DFT results

formula	space group	system	method	E_surf [J/m^2]	measured
ordered Hf₀.₅Ti₀.₅O₂	Cmmm, #65	(110) surface	r2SCAN	1.25	-
Cu2CdSnSeS3	Cm	(010) surface	r²SCAN+rVV10	0.74	-
sodium nickel fluoride Na₂NiF₄	Pbam, #55	(110) surface	r2SCAN	0.67	-
Mn-Pd-Au compound Mn₂Pd₇Au₃	Fmmm, #69	(111) surface	r2SCAN	1.53	-
zinc beryllium selenide Zn₃BeSe₄	P4̄3m, #215	(100) surface	r²SCAN+rVV10	0.80	-
L12 ScGa3	Pm-3m	(211) surface	r2SCAN	1.05	-
perovskite CaMoO₃	-	(121) surface	PBEsol	1.45	-
cerium zirconium oxide Ce₅Zr₃O₁₆	C222, #21	(110) surface	r²SCAN+rVV10	1.51	-
Sr₂NiTeO₆	P1̄, #2	(010) surface	r2SCAN	1.16	-
ordered CdTe₀.₂₅Se₀.₇₅	I4̄2m, #121	(110) surface	r2SCAN	0.33	-
Sc-Ir-Zn compound Sc₃Ir₄Zn	P4/mmm, #123	(111) surface	LDA	2.38	-
GdFe₂SiC	Cmcm, #63	(110) surface	r2SCAN	2.12	-
Cu₂NiTeO₆	I2₁2₁2₁, #24	(101) surface	r²SCAN+U	1.03	-
strontium iridium tantalum oxide Sr₂IrTaO₆	C2/m, #12	(010) surface	r2SCAN	1.63	-
orthorhombic CaF₂	-	(100) surface	r2SCAN	0.74	CaF2 (Fm-3m): surface energy 0.45 J/m² (298 K)
Y₂Si₂O₇	P2₁/m, #11	(101) surface	r²SCAN+rVV10	1.25	-